Simulation summary

Formula & Symmetry & Case & Functional & Remark & Result \\
\hline
FeGe & Pm-3m & - & DFT-PBEsol & doubtful & average DOS within approximately ±0.4 eV of the Fermi level 0.611 states/eV per atom \\
ZnNiIrSr & - & thin film exposing the (11-20) face, thickness ~8 Å, Co replacing the outermost Ir atoms & DFT-HSE06 & - & computed VBM–CBM gap 0.00 eV \\
LuClBr2 & No. 12 & - & PET-MAD-S 1.6+D3(BJ) (machine-learned potential) & - & K0 11 GPa \\
Pt3Ti2S5Se5 & No. 8 & two-dimensional (2D) nanosheet, 1-layer & HISS & doubtful: this k-mesh is coarse for a metal & electron affinity 4.94 eV \\
Pd2Ni3Fe3 & No. 65 & - & optPBE-vdW & - & average DOS within approximately ±0.4 eV of the Fermi level 0.859 states/eV per atom; spin polarisation near the Fermi level -57.03 %; max. atomic spin moment ms 2.830 μ_B \\
SrGa2Al6 & P4/mmm & - & r2SCAN+D3(BJ) & - & average DOS within approximately ±0.4 eV of the Fermi level 0.390 states/eV per atom \\
(110)-oriented AlRbO2 surface & No. 122 & 7.9 Å thick & DFT-r2SCAN & - & ionization energy 4.92 eV \\
(100)-oriented In2Pd7Ba3 surface & No. 12 & 4.7 Å thick & AM05 & - & WF 2.53 eV \\
MnAl & I41/amd & - & DFT-PBEsol & - & magnetic moment 1.29 μ_B/atom \\
GaNiNb4 & No. 124 & neutral Ga vacancy, vs. pure elements, 24 atoms/cell & DFT-HSE06 & doubtful: it includes the strain energy of another functional's geometry & E_form 3.55 eV \\
Sc8Se & P-62m & neutral Sc vacancy (12-fold site), 27-atom cell, Se-rich & DFT-PBEsol & - & E_form 1.59 eV \\
(11-20)-oriented PtLa2Ba surface & No. 166 & 6.3 Å thick & HISS & - & WF 2.68 eV \\
CaPdCuZn & R3m & Sr substituting for Ca, 1 in 8 & HSEsol & - & average DOS within approximately ±0.4 eV of the Fermi level 0.339 states/eV per atom \\
In7As3Sb4 & No. 12 & Si replacing In (next to 1 As and 5 Sb), 1 of 21 replaced & mBEEF & doubtful: it includes the strain energy of another functional's geometry & substitutional energy 0.84 eV \\
SnCa2O4 & No. 55 & Na replacing Ca, 1 of 8 replaced & MS1 & - & cell spin magnetic moment 0.999 μ_B; max. atomic spin moment ms 0.165 μ_B \\
Sb2OSSe & No. 12 & two-dimensional (2D) nanosheet, 2-layer & DFT (LDA) & - & ionization energy 5.23 eV \\
(110)-oriented Cu3AgRu2 surface & No. 38 & 4.4 Å thick & DFT-HSE06 & - & computed VBM–CBM gap 0.00 eV \\
YKSiS4 & No. 4 & Hf replacing Y, 1 of 4 replaced & DFT-r2SCAN & - & computed width of the largest electronic gap close to EF 2.508 eV; computed E_gap (HOMO-LUMO) 0.540 eV \\
BeHgS2 & R3m & Al substituting for Hg, 1 in 13 & r2SCAN+SOC & doubtful: it includes the strain energy of another functional's geometry & substitutional energy -1.63 eV \\
Sc4Au3In & C2/m & - & DFT-PBEsol & - & average DOS within approximately ±0.4 eV of the Fermi level 0.864 states/eV per atom \\
HfAg2Cs2Se4 & No. 21 & neutral Hf vacancy, cell size N_atoms = 36 & DFT-PBEsol & - & cell spin magnetic moment 1.932 μ_B; max. atomic spin moment ms 0.257 μ_B \\
Ag3SiTe4 & No. 121 & Br replacing Te, 1 of 16 replaced & PET-OMat-S (machine-learned potential) & - & substitutional energy -0.75 eV \\
ordered AuIn0.5Al0.5Te2 & No. 121 & - & DFT-HSE06 & - & hole effective mass mh* harmonically averaged over directions 0.092 mₑ \\
Rh2LaP2 & No. 69 & Te replacing P (4-fold site), 1 of 12 replaced & DFT-HSE06 & - & substitutional energy 2.12 eV \\